First-principles data

[r2SCAN] Be on Ti's site in amorphous Ru50Ti50, mean over sites (remark: a learned potential made the glass): Be magmom = 0 μ_B, d_min(Be–X), X = any neighbouring atom = 2.46 Å
[r2SCAN] Be on W's site in amorphous W64B20N16, mean over sites (remark: a learned potential made the glass): Be magmom = 0 μ_B, d_min(Be–X), X = any neighbouring atom = 1.86 Å
[r2SCAN] NbB2 [P6/mmm], added Be atom, having taken the site of one B, which it pushed off: μ(Be) = 0 μ_B, relaxation volume ΔV_rel = 12.9 Å^3, nearest Be–B separation = 1.89 Å